evGW0@r2SCAN predicts that 2H delafossite YCuO2 has a calculated direct gap Eg,dir of 4.302 eV and a median photon energy hν for optical transitions of 8.786 eV.
SCAN0 predicts that ordered Mg0.4Cd0.6S0.6Te0.4 (R3m, no. 160) has a calculated direct gap Eg,dir of 1.855 eV.
MS0 gives La3LuSc2O9 (P3m1, no. 156) (-2% biaxial strain in the (0001) plane) a calculated direct gap Eg,dir of 3.575 eV.
LAK gives Sc3InN4 (Pm-3m) a calculated direct gap Eg,dir of 1.340 eV.
HSEsol gives C8H8ClNO6 (P-1, no. 2) a calculated direct gap Eg,dir of 4.028 eV.
HSE06 predicts that ordered In0.5Al1.5S0.5Te2.5 (Cm, no. 8) (at 4.5 GPa) has a calculated direct gap Eg,dir of 1.080 eV and a harmonic average of the effective mass of holes over crystal directions of 0.848 m₀.
DD-r2SCANH predicts that CsZnCdBO3Cl2 (R3, no. 146) (at 1 GPa) has a calculated direct gap Eg,dir of 7.609 eV.
r2SCANh gives TiSTe (I212121, no. 24) a calculated direct gap Eg,dir of 1.496 eV.